| formula | system | theory | remark | result |
|---|---|---|---|---|
| SiF adsorbed on Si-terminated tetragonal WSi2(112) precovered with 12.1 O per nm² | 1.24 nm² cell | rev-vdW-DF2 | the surface itself rearranges; the layer rearranges into a higher form than its reference, and a lower one may exist; an adsorbed state may be short-lived; may include a further rebuilding of the surface | shortest Si(adsorbate)–Si(surface) bond length 2.36 angstrom; d(Si_ads–W_surf), shortest 2.56 angstrom; intra-adsorbate F–Si bond length 1.62 angstrom |
| atomic Si adsorbed on Si-terminated Mo3Si(110) precovered with 8.9 C per nm² | 1.35 nm² cell | rev-vdW-DF2 | the surface itself rearranges; the layer rearranges into a higher form than its reference, and a lower one may exist; an adsorbed atom has sunk below the surface; an adsorbed state may be short-lived; may include a further rebuilding of the surface | shortest Si(adsorbate)–Si(surface) bond length 2.29 angstrom; d(Si_ads–Mo_surf), shortest 2.51 angstrom |